First-principles data

r²SCAN run on wurtzite AlN with Y on 33.3% of the cation sites, (0001) film at -1% biaxial strain, one quasi-random Al32Y16N48 cell (remark: the same calculation in r2SCAN+rVV10 missed its lab check) finished: kt² = 10.8 %